compound	system	method	remark	result
(101) surface of α-cristobalite SiO2 with 4.9 Q³ silanols/nm²	band of the O-H stretch of OH bonded to Si (mixed with the O-H stretch of OH bonded to B and Hf; 2 modes per cell) at the reacting site after the step B-O-H* + HfCl4 → B-O-HfCl3* + HCl (earlier: BCl3 binds at O-H and loses Cl as HCl, then H2O replaces the grafted group's Cl with OH, releasing HCl (twice)), cell area 1.6 nm²	rev-vdW-DF2	the product may have lower forms	d_avg of the bonds involved in the stretching mode 0.976 Å
hydroxylated α-Al2O3(0001), with 15.3 bridging OH per nm²	band of the antisymmetric C-H stretch of CH3 bonded to Si (the lower in wavenumber of 2 such; 2 modes per cell) at the reacting site after the step O-H* + O-SiMe2(NMe2)* → (O)2SiMe2* + HNMe2 (earlier: SiMe2(NMe2)2 binds at O-H and loses NMe2 as HNMe2), 1.4 nm² cell	r²SCAN+rVV10	the product may have lower forms	d_avg of the bonds involved in the stretching mode 1.096 Å; longitudinal interatomic force constant (Cartesian IFC) of the bond 29.6 eV/Å²
O/Ru(0001) at θ = 1/4 ML, hcp hollow sites, (2×2)	band of the C-H stretch of CH3 bonded to N (the 3rd highest in wavenumber of 3 such; one mode per cell) at the reacting site after the step Ti(NMe2)4 → Ti(NMe2)3* + NMe2*, cell area 1.0 nm²	PBEsol	the product may have lower forms	d_avg of the bonds involved in the stretching mode 1.164 Å
Si(110) with adsorbed H covering the rest of the surface	band of the Si-Cl stretch of Cl bonded to Si (mixed with the motion of the slab's own bonds; one mode per cell) at the reacting site after the step BCl3(g) → BCl2* + Cl* (at two bonded surface atoms (bare Si and bare Si)), cell area 1.3 nm²	r²SCAN+rVV10	the product may have lower forms	d_avg of the bonds involved in the stretching mode 2.092 Å; longitudinal interatomic force constant (Cartesian IFC) of the bond 12.5 eV/Å²; portion of the band attributable to the stated motion 76 %
hydroxylated monoclinic HfO2(-111) with terminal and bridging OH densities of 2.3 and 2.3 nm⁻² respectively	band of the symmetric C-H stretch of CH3 bonded to In (2 modes per cell) at the reacting site after the step O-H* + InMe3 → O-InMe2* + CH4, cell area 1.3 nm²	r²SCAN+rVV10	the product may have lower forms	d_avg of the bonds involved in the stretching mode 1.094 Å
clean (110) surface of molybdenum	band of the C-H stretch of CH bonded to two C and Co (the lower in wavenumber of 2 such; 2 modes per cell) at the reacting site after the step CoCp(CO)2 → Co(C5H5)(CO)* + CO*, cell area 1.1 nm²	rev-vdW-DF2	the product may have lower forms	d_avg of the bonds involved in the stretching mode 1.093 Å
clean (110) surface of tungsten	band of the W-O stretch of O bonded to C and W (mixed with the symmetric W-C stretch of C bonded to Mo, O and three W; 2 modes per cell) at the reacting site after the step Mo(CO)6 → Mo(CO)5* + CO*, cell area 1.1 nm²	r²SCAN+rVV10	the product may have lower forms	d_avg of the bonds involved in the stretching mode 2.072 Å; longitudinal interatomic force constant (Cartesian IFC) of the bond 8.6 eV/Å²; portion of the band attributable to the stated motion 33 %
clean (111) surface of iridium	band of the C-H stretch of CH3 bonded to N (the lower in wavenumber of 2 such; 2 modes per cell) at the reacting site before the step SiMe3* → SiMe2* + Me* (earlier: SiMe3(NMe2) dissociates at its bond to NMe2), cell area 1.0 nm²	rev-vdW-DF2	-	d_avg of the bonds involved in the stretching mode 1.113 Å
Si0.5Ge0.5(100) bearing OH at the Si end and H at the Ge end of each dimer, zigzagging along the dimer row	band of the Ge-H stretch of GeH bonded to Ge and two Si (one mode per cell) at the reacting site after the step O-H* + MoO2Cl2 → O-MoO2Cl* + HCl, cell area 1.2 nm²	r²SCAN+rVV10	one random arrangement of the alloy; the product may have lower forms	d_avg of the bonds involved in the stretching mode 1.536 Å; longitudinal interatomic force constant (Cartesian IFC) of the bond 15.3 eV/Å²
bare hexagonal La2O3(0001)	band of the antisymmetric C-H stretch of CH3 bonded to Si (the higher in wavenumber of 2 such; one mode per cell) at the reacting site after the step SiMe3(NMe2) → SiMe3* + NMe2*, cell area 1.2 nm²	rev-vdW-DF2	the product may have lower forms	d_avg of the bonds involved in the stretching mode 1.100 Å
(10-10)-oriented β-Si3N4 with 4.5 NH2 and 4.5 NH surface species per nm²	band of the Si-N stretch of NH2 bonded to Hf and Si (mixed with the rock of NH2 bonded to Hf and Si; one mode per cell) at the reacting site after the step N-H* + HfCl4 → N-HfCl3* + HCl, cell area 1.3 nm²	rev-vdW-DF2	the product may have lower forms	d_avg of the bonds involved in the stretching mode 1.809 Å
amorphous InGaZnO4 slab bearing 6.9 OH per square nanometer of surface	band of the antisymmetric W-F stretch of F bonded to W (the higher in wavenumber of 2 such; one mode per cell) at the reacting site before the step O-WF5* + H2O → O-WF4(OH)* + HF (earlier: WF6 binds at O-H and loses F as HF), cell area 1.2 nm²	rev-vdW-DF2	one small patch, and a learned potential made the glass	d_avg of the bonds involved in the stretching mode 1.918 Å